First-principles data

NdMo$_{2}$O$_{7}$ [P4$_{2}$/mnm, No. 136] | r2SCAN | volume 12.8 Å³ per atom
Mn$_{2}$Pd [Cmcm, No. 63] | r2SCAN | energy of formation -0.36 eV per atom